Calculated properties

At the scalar-relativistic r2SCAN level, the isolated neutral S–Rh diatomic system (lowest of the calculated electronic states) shows an energy of the next electron configuration found above the lowest (0.3 Å apart) of 0.76 eV, an energy of the next electron configuration found above the lowest (0.35 Å apart) of 0.65 eV, an energy of the next electron configuration found above the lowest (0.4 Å apart) of 0.78 eV, an energy of the next electron configuration found above the lowest (0.45 Å apart) of 0.03 eV, an energy of the next electron configuration found above the lowest (0.9 Å apart) of 0.03 eV and an energy of the next electron configuration found above the lowest (1 Å apart) of 0.66 eV.